[RPBE on rescaled r²SCAN geometries] RuAl (space group Pm-3m), free-standing 1.9 nm thick (110) film, 9 atomic layers, with 7.9 O atoms/nm² adsorbed in an ordered layer on the top face (remark: functionals differ widely on its moments): DOS at EF per conductor atom = 0.912 states/(eV atom)